## In2SeS [R3m]
optB88-vdW results
energy of formation: -0.63 eV/atom

## AuSiAs [F-43m]
PBE results
energy of formation: 0.30 eV/atom

## LiNbS₃ [R3c]
r2SCAN results
remark: doubtful: it includes the strain energy of another functional's geometry
energy of formation: -1.13 eV/atom

## ordered W₀.₂₅Mo₀.₇₅N [Fmm2]
MACE-MPA-0 (machine-learned potential) results
energy of formation: -0.34 eV/atom

## ordered NiSi₀.₂₅Ge₀.₇₅ [Pm]
r2SCAN results
remark: doubtful: it includes the strain energy of another functional's geometry
energy of formation: -0.32 eV/atom

## Cs₃SbAsI₉ [P3m1]
PBE+D3(BJ) results
energy of formation: -1.36 eV/atom

## Ga₇As₃Sb₄ [Cm]
r2SCAN results
energy of formation: -0.30 eV/atom

## Li₂BiAsCl₁₂ [P1̄]
r²SCAN+SOC results
remark: doubtful: it includes the strain energy of another functional's geometry
energy of formation: -0.90 eV/atom

## LaInGa₂S₆ [P4/mmm]
PBE results
remark: doubtful: it includes the strain energy of another functional's geometry
energy of formation: -0.64 eV/atom

## ordered Mg₀.₅Hg₀.₅S [P4/mmm]
revPBE+D3(BJ) results
energy of formation: -0.89 eV/atom

## Al₅B₂P₇ [Imm2]
PBEsol results
energy of formation: -0.38 eV/atom

## ordered Hf₀.₅Ti₀.₅Si₂ [Amm2]
PBE results
remark: doubtful: it includes the strain energy of another functional's geometry
energy of formation: -0.56 eV/atom

## Li₂BiSbS₆ [R3̄]
PET-OMat-S (machine-learned potential) results
energy of formation: -0.27 eV/atom

## LaAs₂FeO₆ [R3m]
PBE results
remark: doubtful: it includes the strain energy of another functional's geometry
energy of formation: -1.66 eV/atom

## YTaFe₄ [P6̄m2], spins ferromagnetic
PBE results
energy of formation: -0.06 eV/atom

## RuMnO₄ [Cmmm]
PBE results
remark: doubtful
energy of formation: -1.36 eV/atom

## YAlO₃ [Imma]
PBEsol results
remark: doubtful: it includes the strain energy of another functional's geometry
energy of formation: -3.47 eV/atom
measured: YAlO3 (perovskite, Pnma): formation enthalpy -1813.4 kJ/mol, or -3.7589 eV/atom (298 K)

## Ta5V2C6Si [R3m]
SCAN results
remark: doubtful: it includes the strain energy of another functional's geometry
energy of formation: -0.53 eV/atom

## VSnTe₄ [P3m1]
PBE+D3(BJ) results
energy of formation: -0.14 eV/atom

## CdGeO3 [R-3c]
r2SCAN results
energy of formation: -1.58 eV/atom

## W2Ge [Ibam]
PBE results
energy of formation: 0.32 eV/atom

## Na₂TiWO₆ [P4/mmm]
LAK results
remark: doubtful: it includes the strain energy of another functional's geometry
energy of formation: -2.63 eV/atom

## CaMgMnO4 [Fmm2]
PBEsol results
energy of formation: -2.26 eV/atom

## La₂RuAlO₆ [P4/mmm]
PBE results
energy of formation: -2.64 eV/atom

## IrBi₂ [P2₁/c]
PET-OMat-S+D3(BJ) (machine-learned potential) results
energy of formation: -0.01 eV/atom

## Cd3Zn3S5Se [Cm]
PBEsol results
energy of formation: -0.69 eV/atom

## Sc₂Y₃AlN₆ [P2/m]
SevenNet-l3i5 (machine-learned potential) results
energy of formation: -1.59 eV/atom

## ordered InP₀.₂As₀.₈ [Cm]
PBE+D3 results
remark: doubtful: it includes the strain energy of another functional's geometry
energy of formation: -0.25 eV/atom

## BiScSb₂Te₆ [R3m]
MACE-MPA-0 (machine-learned potential) results
remark: doubtful: it includes the strain energy of another functional's geometry
energy of formation: -0.44 eV/atom

## CrFeBSb [Pmn21]
PET-OMat-S (machine-learned potential) results
energy of formation: 0.26 eV/atom

## LaFe₄B₄ [P4₂/n]
PBE results
energy of formation: -0.42 eV/atom

## ScGaSi₂O₇ [C2]
LDA results
remark: doubtful: it includes the strain energy of another functional's geometry
energy of formation: -3.12 eV/atom